Computed values

crystal; case; theory; remark; result
CH3OH(a) → CH2OH(a) + H(a) on the W(110) facet; -; optB88-vdW//rev-vdW-DF2; the same calculation in rev-vdW-DF2 missed its lab check; "activation energy (E_a) relative to the adsorbed reactant state 0.82 eV; TS energy vs. gas-phase reactant -0.11 eV"
Cu(111) (clean surface); "reaction Ru(tmm)(CO)3 → Ru(tmm)(CO)2* + CO* (Ru(tmm)(CO)3 = tricarbonyl(trimethylenemethane)ruthenium) at a full inhibitor layer of hexafluoroacetylacetone (enol) (bound by Hhfac → C5HO2F6* + ½ H2; 2.7 per nm²), less one molecule per cell,, 1.48 nm² periodic slab model"; optB88-vdW//r²SCAN+rVV10; "not checked against measurements; the inhibitors move aside, over an unknown barrier"; "transition-state energy relative to the separated reactants -0.27 eV; activation energy E_a referenced to the adsorbed state 0.44 eV; shift of the transition-state energy by the inhibitor, inhibited less uninhibited surface, each at its best site -0.23 eV; reaction energy from the separated reactants to the adsorbed products -1.03 eV"
atomic Ir adsorbed on Ir(211) precovered with 5.5 H per nm²; 1.09 nm² cell; rev-vdW-DF2; -; "total net Bader charge summed over the adsorbate atoms -0.03 e; Δφ on adsorption -0.23 eV; maximum harmonic vibrational wavenumber of the adsorbate 152 cm⁻¹"
CH2C(ads) → CH2(ads) + C(ads) on mixed-terminated (Al/Ni) NiAl(110); -; harmonic transition-state theory on RPBE//rev-vdW-DF2; -; "log₁₀ of the forward rate constant k_f (s⁻¹) at 200 °C -5.5; log₁₀ of the forward rate constant k_f (s⁻¹) at 300 °C -2.3; log₁₀ of the forward rate constant k_f (s⁻¹) at 400 °C 0.0; log10 k_b (s⁻¹ per site, unit coverages) at 300 °C 6.2"
SiO2 (amorphous, dried, strained and exposed Si, free OH: 1.4/nm²); "surface Si atom (bonded to 3 O, and to N of the adsorbate; 1.0 Å below the adsorbate-free surface's top heavy atom) beside reacted trisilylamine (split into H6NSi2 (on Si) and SiH3 (on O)), coverage = 0.69/nm2"; PBEsol ΔSCF on r²SCAN+rVV10 geometries; "its lab check passed, but had no case like this; one small patch, and a learned potential made the glass; the surface is metastable, as it has a lower form; other products may be lower"; "binding energy E_b of the silicon 2p3/2 level with respect to the vacuum level of the surface without adsorbates (calibrated to one measured line) 108.51 eV; ΔE_B(Si 2p3/2) relative to the substrate line -0.06 eV"
formation of H2 and Ge(OH)(SiH3)3 from H2O and GeH(SiH3)3 in aqueous solution; pure water as a continuum only, non-dissociated solutes at 1 mol/L; DLPNO-CCSD(T)/CBS//B3LYP-D4 plus ωB97M-V/SMD solvation; checked against only a few measurements; Gibbs free energy of reaction at 25 °C 21.6 kJ mol⁻¹
Ru(0001) (clean surface); HfCl4 adsorbed, 1.01 nm² periodic slab model; transition-state theory on optB88-vdW//r²SCAN+rVV10; not checked against measurements; "Arrhenius E_des for intact molecular desorption at 250 °C 2.27 eV; log10 k_des (k_des in s⁻¹) for desorption of the intact molecule at 150 °C -9.9; log10 k_des (k_des in s⁻¹) for desorption of the intact molecule at 250 °C -4.7; log10 k_des (k_des in s⁻¹) for desorption of the intact molecule at 350 °C -1.2; log10 k_des (k_des in s⁻¹) for desorption of the intact molecule at 450 °C 1.3"
D019 Al3Y(0001) with one adsorbed N atom per cell; 137 Å² surface cell; PBEsol + Boltzmann transport; "the same calculation in r2SCAN missed its lab check on pure metals; includes a change of the whole surface's reconstruction"; "1 − p, with p the Fuchs specularity parameter (0 for specular reflection) 0.708; Δρ·d per surface, thick-film limit 43.15 μΩ cm nm; per-defect diffuse scattering cross section 51.7 Å²; Δ(ρd) at 1 defect/nm², relative to the clean surface 31.51 μΩ cm nm"
amorphous ternary oxide containing gallium and zinc in a mole ratio of 1 to 2; "H atom (neighbours Zn at 1.61 Å (which has 3 O), Zn at 1.75 Å (4 O); nearest O at 2.53 and 2.53 Å) at an O vacancy holding one H (charge 0; as H on metal; the missing O was bonded to 1 Ga and 2 Zn; nearest metals Zn at 1.4 Å, Zn at 2.0 Å, Ga at 2.6 Å, Ga at 3.2 Å and Zn at 3.5 Å)"; HSE06 on r²SCAN geometries; "not checked against measurements; a learned potential made the glass; this form is never the stable one in HSE06"; "isotropic hyperfine coupling a_iso(¹H) 8.2 MHz; ¹H hyperfine coupling tensor principal component (smallest in magnitude) 6.9 MHz; A_mid(¹H) (hyperfine principal value of intermediate magnitude) 7.4 MHz; ¹H hyperfine interaction along the principal axis of strongest coupling 10.3 MHz"
CHCCH* → CHC* + CH* on Si-terminated TaSi2(10-12); -; rev-vdW-DF2; the surface itself rearranges; "C···C distance in the TS, breaking bond 1.93 angstrom; magnitude of the imaginary vibrational wavenumber at the saddle point, slab kept rigid 283 cm⁻¹; net Bader charge of the adsorbate at the transition state -2.83 e; ZPE correction to the forward barrier -0.07 eV"
clean strained Si(001)-(2×1), ε_∥ = −1.5%; reaction Al (adatom) + Si (top layer) → Al (top layer) + Si (adatom) (an adatom's exchange into the top layer), 2.29 nm² simulation cell; transition-state theory on HSE06-D3(BJ)//r²SCAN+rVV10; "not checked against measurements; a lower path may exist"; "decadic logarithm of the kinetic constant for passing over the barrier, k in s⁻¹, at 400 °C 0.5; decadic logarithm of the kinetic constant for passing over the barrier, k in s⁻¹, at 600 °C 3.4; decadic logarithm of the kinetic constant for passing over the barrier, k in s⁻¹, at 800 °C 5.2; decadic logarithm of the kinetic constant for passing over the barrier, k in s⁻¹, at 1000 °C 6.4"
N/Ge(100), coverage 6.3 N nm⁻², adsorbed on the clean p(2×2) buckled-dimer reconstruction; in-plane supercell area: 1.28 nm2; r²SCAN+rVV10; a rebuilt layer, which a real surface needn't reach; "pre-modification mean Bader charge, lifted surface Ge bonded to 2 added N 0.03 e; ⟨q_Bader⟩ after modification, lifted surface Ge bonded to 2 added N 1.12 e"
unpassivated, adsorbate-free Si(001) surface, 2×1; reaction H2O(g) → OH* + H* (dissociative adsorption) at the two atoms of one dimer (bare Ge and bare Ge), 2.36 nm² simulation cell; HSE06-D3(BJ)//r²SCAN+rVV10; r2SCAN+rVV10 missed its lab check on barriers; "transition-state energy relative to the separated reactants 0.34 eV; reverse barrier height E_b,rev 1.50 eV"
fluorinated (001) surface of monoclinic HfO2 with a bridging F coverage of 7.6 nm⁻²; "surface Hf atom (bonded to 4 O and 2 F, and to O of the adsorbate; 1.0 Å below the adsorbate-free surface's top heavy atom) beside intact adsorbed MeOH, coverage = 0.95/nm2"; r²SCAN+rVV10; "one of several forms of this termination; the surface is metastable, as it has a lower form"; "length of the shortest hafnium–oxygen bond 1.94 angstrom; largest bonded Hf–O distance 2.26 angstrom; length of the shortest hafnium–fluorine bond 2.10 angstrom; largest bonded Hf–F distance 2.17 angstrom; bond length between surface Hf and adsorbate O 2.24 angstrom"
the reaction Mo(HN(CH3)2)(N(CH3)2)(NH2)* → Mo(N(CH3)2)(NH2)* + HN(CH3)2* on Mo/N-terminated β-Mo2N(001); -; optB88-vdW//rev-vdW-DF2; this method puts whole depositions too far uphill; energy of reaction with all species adsorbed separately -0.22 eV
Si(001)-(2×1)-Cl surface with SB steps (rebonded); "reaction GeH4(g) + Cl* → GeH3* + HCl(g) (exchange with a surface group; the two bonds swap partners) at a surface Si atom that is rebonded to a step, 4.73 nm² simulation cell"; rev-vdW-DF2//r²SCAN+rVV10; not checked against measurements; "E_a (relative to the adsorbed state) 1.64 eV; transition-state energy relative to the separated reactants 1.42 eV; ΔE‡_rev (adsorbed products) 1.00 eV; energetic span of the reaction path, desorption included (largest rise from any state to a later one) 1.64 eV"